Calculated properties

Q: What does RPBE give for the W-doped Σ5 (310)[001] symmetric tilt grain boundary in bcc Mo (1.27 solutes per nm² of boundary) (remark: the same calculation in r2SCAN missed its lab check; the solute's site lies off the boundary plane)?
A: The solute segregation energy from its most stable site in bulk Mo to the most favourable segregation site (negative for exothermic segregation) is 0.02 eV.